DFT results

clean monoclinic ZrO₂(-111) slab, surface Zr atom (bonded to 7 O; 1.4 Å below the surface's top heavy atom; one of 3 alike) | r2SCAN ΔSCF on r2SCAN+rVV10 geometries (remark: its lab check passed, but had no case like this; its calibration, in a metal, may not carry over; less sure for a transition metal in a compound) | Zr 3d5/2 BE (vs. E_vac, one-point calibration to experiment) 186.50 eV